Simulation summary

r²SCAN gives a Si dangling bond backed by three C near the nitrided SiO2/4H-SiC interface on the polar faces (0.7 Å into the 4H-SiC from interface 1, the Si face, (0001), of 4H-SiC against nitrided SiO2, total charge 0, reaction: Si-H + HCl → Si-Cl + H2) (remark: one path at one site in one model; the products have a lower arrangement; only H's modes are counted; not checked against measurements) a zero-point energy correction to the forward activation energy, with hydrogen of -0.084 eV, a ZPE correction to E_a,fwd with D in place of H of -0.059 eV, a ΔE_ZPE,rev (H) of -0.082 eV, a zero-point energy correction to the reverse barrier for deuterium of -0.058 eV, a change in reaction energy due to zero-point energy, for hydrogen of -0.002 eV and a reaction-energy shift from zero-point motion for ²H of -0.002 eV.